DFT results

- Zn2SnO4(010) [spinel (110)] with a NiMnSb(110) overlayer: r²SCAN+rVV10 shortest distance across 1.93 Å, interface dipole 0.0874 eV